Q: What does HSE03 give for rhombohedral C2 Si1 Ti1 (#160)?
A: The computed band gap is 1.86 eV.

Q: What does PBEsol+D3 give for the (110) surface of Li3Cd (Fm-3m) (4.7 Å film)?
A: The computed band gap is 0.00 eV.